First-principles data

According to revPBE+D3(BJ), an In2BAlN4(100) slab in I-4 (11.4 Å film) (remark: doubtful: it includes the strain energy of another functional's geometry) has a surface energy of 2.8 J m-2.
According to DFT (PBEsol), a zinc-blende ZnS(110) slab in F-43m (15.2 Å film) has a surface energy of 0.5 J m-2.
According to Vashishta (force field), a wurtzite indium phosphide(11-20) slab in P6_3mc (8.4 Å film) has a surface energy of 0.5 J m-2. Experimentally, InP (F-43m) has a surface energy of 0.86 J/m² ((110) face, fracture surface energy).
According to DFT (PBEsol), a CdInAlO4(11-20) slab in R3m (5.0 Å film) has a surface energy of 1.1 J m-2.
According to PET-OMAD-S (machine-learned potential), a PbCdTe2(100) slab in Pmn2_1 (6.8 Å film) has a surface energy of 0.4 J m-2.
According to DFT (PBE), a HfSnO4(010) slab in Cmmm (6.9 Å film) has a surface energy of 0.9 J m-2.
According to DFT (PBE), an IrCuAl2(110) slab in P4/mmm (10.5 Å film) (remark: doubtful: it includes the strain energy of another functional's geometry) has a surface energy of 1.5 J m-2.
According to PET-OMAD-S (machine-learned potential), a HfTi2(11-20) slab in P-6m2 (11.6 Å film) has a surface energy of 1.8 J m-2.
According to DFT (PBEsol), the (10-10) surface of Mg2Pb in P-3m1 (14.7 Å film) has a surface energy of 0.6 J m-2.
At the DFT (PBE) level, a WC-type molybdenum phosphide(11-20) slab (11.3 Å film) shows a surface energy of 2.4 J m-2.
At the r2SCAN meta-GGA level, a TiTaGe2Si2(100) slab in C2 (10.6 Å film) shows a surface energy of 1.8 J m-2.
According to WC, a tetragonal tungsten disilicide(001) slab in I4/mmm (11.7 Å film) (remark: doubtful: it includes the strain energy of another functional's geometry) has a surface energy of 2.7 J m-2.
According to MACE-MPA-0 (machine-learned potential), a CoNiSi4(100) slab in Pmmn (5.6 Å film) has a surface energy of 1.4 J m-2.
At the r2SCAN meta-GGA level, a Ga2In3As5(11-20) slab in R3m (4.2 Å film) shows a surface energy of 0.5 J m-2.
At the DFT (PBE) level, a zinc-blende gallium phosphide(110) slab (3.9 Å film) shows a surface energy of 0.6 J m-2. As measured, it has a surface energy of 1.9 J/m² (zinc-blende, (110) face).
According to r2SCAN+D3(BJ), a bcc mercury(001) slab (5.7 Å film) (remark: doubtful: it includes the strain energy of another functional's geometry) has a surface energy of 0.4 J m-2.